DFT results

Compound & Space group & Case & Theory & Remark & ¹⁸³W anisotropic HFCC (A∥ − A_iso)/2 [MHz] \\
\hline
ordered Hf0.5Zr0.5O2 & Pc & W-Si pair (W_Hf–Si_Hf), polar orthorhombic phase, Hf and Zr in alternate (001) planes, charge 0, spin 1, about C1 symmetry, nucleus: W with 7 O at 1.97 to 2.37 Å, part of the defect and with the most spin & HSE06 & transition-metal guests' couplings missed their lab check; the orbital term is left out, and may be large; the isotropic part lacks core polarization; in a test radical the isotropic part was over 25% off the all-electron value & 10.7 \\